Calculated properties

According to r2SCAN ΔSCF on r2SCAN+rVV10 geometries, an Al atom (bonded to 3 Cl, and to 3 Cu of the surface) of intact adsorbed Al2Cl6 on bare Cu(111) surface (coverage 1.14 per nm²) (remark: its lab check passed, but had no case like this; partly dissociated, with a bond stretched by over 18%; its calibration, in a metal, may not carry over; at best metastable, as a reacted form is lower) has an Al 2p3/2 BE (vs. E_F, one-point calibration to experiment) of 74.09 eV.
According to rev-vdW-DF2, the reaction 2 Zn(C2H5)2(g) + WO2Cl2(g) → W(s) + 2 Zn(C2H5)Cl(g) + C2H4(g) + 2 CO(g) + 3 H2(g) (remark: this method missed its lab check, putting depositions too far uphill) has an electronic energy change of the reaction, ΔE of 3.66 eV, a Δ_rG at 200 °C, p_i = 1 bar for every gas of -0.18 eV, a Δ_rG at 300 °C, p_i = 1 bar for every gas of -0.84 eV and a Δ_rG at 400 °C, p_i = 1 bar for every gas of -1.50 eV.
At the PBEsol level, the band of the Si-N stretch of NH2 bonded to Hf and Si (one mode per cell) at the reacting site after the step N-H* + Hf(NEtMe)4 → N-Hf(NEtMe)3* + HNEtMe on alpha-cristobalite SiO2 (101) surface carrying 4.9 × 10¹⁴ NH2/cm² (1.6 nm² cell) (remark: such values missed their lab check in r2SCAN+rVV10; one of several forms of this termination; the product may have lower forms; less sure, as it couples to atoms that were held) shows a band position (harmonic approximation) of 783 cm-1.
According to HSE06, the (S(N)–Hf(Al)) defect complex in wurtzite AlN in P63mc, #186 (charge 0, spin 1, about C3v symmetry, nucleus: S with 3 Al at 2.19 Å and 1 Hf at 2.40 Å, part of the defect, 2.4 Å from the atom with the most spin) has a C_Q(³³S) of 2.62 MHz, an asymmetry of the EFG tensor of 0.00, an atomic spin population (Voronoi partitioning) of 0.176 electrons, a s-orbital spin population in the atom's PAW sphere of -0.006 electrons, a site-projected net spin of p character (PAW sphere) of -0.022 electrons and an atomic d spin population ρ_d (PAW sphere) of 0.054 electrons.
At the HSE06 level, interstitial Be (Be(i)) diffusion in cubic InP in F-43m, #216 (path: the lowest for long-range travel, charge +2) shows a diffusion barrier of 1.08 eV.
According to LAK on r2SCAN geometries, an In atom (bonded to 6 O at 2.09 to 2.47 Å) in amorphous In-Ga-Zn oxide (In:Ga:Zn = 2:1:3) (defect-free, quenched sample 6) (remark: such values missed their lab check, which had only other elements; a learned potential made the glass; the sign means little, as η is near 1) has a ¹¹⁵In NQCC (C_Q) of 124 MHz.
At the PBEsol on r2SCAN+rVV10 geometries level, a freestanding (101)-oriented ZrO2 thin film 8 cation layers thick, cut from the ferroelectric orthorhombic Pca2_1 phase (polar axis c, at +1.5% biaxial strain, with 1 × (OH⁻ added on the positive face and H⁺ added on the negative face) per 38 Å² cell) (remark: not checked against measurements; the bare film is only metastable) shows an adsorption energy ΔE_ads of H2O on the bare slab, normalized per pair of surface charges added (negative if stabilizing) of -2.686 eV.
According to transition-state theory on r2SCAN+rVV10 with PBEsol's prefactor, a single adatom of In at a step of type A (square microfacet) on Rh(111) (remark: this method missed its lab check on barriers; the slab's magnetism may be an artefact) has a per-path rate constant for hopping along the foot of the step at 25 °C of 1.5e+06 s⁻¹, a per-path rate constant for hopping along the foot of the step at 100 °C of 2.7e+07 s⁻¹, a per-path rate constant for hopping along the foot of the step at 250 °C of 7.2e+08 s⁻¹ and a per-path rate constant for hopping along the foot of the step at 400 °C of 4.5e+09 s⁻¹.